Crystal & Symmetry & Theory & Average volume per atom [Å³/atom] \\
\hline
Ti3AuC & P21/m & DFT-r2SCAN & 14.5 \\
hexagonal La$_2$Ir$_9$B$_6$ & P6/mmm, no. 191 & DFT-r2SCAN & 14.2 \\
ScZr2Ni4Si4 & Immm & DFT-r2SCAN & 14.2 \\
tetragonal RbTl$_2$Zn$_2$F$_7$ & I4/mmm, no. 139 & DFT-r2SCAN & 15.6 \\